| crystal | space group | system | method | E_surf [J/m2] |
|---|---|---|---|---|
| (11-20) Ag2 Ca4 Ga1 Zn1 surface | #166 | 10.3 Å slab | MACE-MPA-0 (machine-learned potential) | 0.56 |